Simulation summary

The (10-11) facet of RbGdS2 (rubidium gadolinium sulfide) (R-3m) (outermost layer a half-occupied layer of Rb, subsurface S, from the bulk band edges) was studied in HSE06 hybrid DFT, where its E_vac − E_CBM equals 1.67 eV.

The (131) surface of La2NiO3F2 (Cccm) (ending in OF over F, from the bulk band edges) was studied in HSE06 hybrid DFT, where its E_vac − E_CBM equals 1.53 eV.